Calculated properties

Formula	Space group	System	Functional	Strain energy [meV atom⁻¹]	Axial stress under uniaxial loading (tensile positive) [GPa]
Ta2W3	Fmmm	+2% uniaxial strain along [100]	EAM (force field)	5.258	5.011